cubic Mo$_{4}$InS$_{8}$ [F-43m, no. 216]
functional: DFT-PBEsol
net spin moment: 0.1 μB/atom

tetragonal BaSrIrO$_{4}$ [I4mm, no. 107], biaxially strained by +2.4% in the (001) plane
functional: DFT-r2SCAN
mean density of states in a window of roughly ±0.2 eV centred on E$_{F}$: 0.567 states/eV per atom
total energy per atom referenced to zero strain: 15.84 meV/atom
average in-plane normal stress (+ tensile, − compressive): 6.769 GPa

trigonal InGaP$_{2}$ [P3m1, no. 156]
functional: DFT-PBEsol
arithmetic mean of the Voigt and Reuss shear moduli: 39.38 GPa
VRH-averaged elastic modulus E: 100.1 GPa
second-order elastic constant C$_{11}$: 127.1 GPa
second-order elastic constant C$_{12}$: 48.52 GPa
second-order elastic constant C$_{13}$: 36.87 GPa

trigonal In$_{4}$Se$_{3}$S [P3m1, no. 156]
functional: rev-vdW-DF2
E$_{f}$: -0.5 eV per atom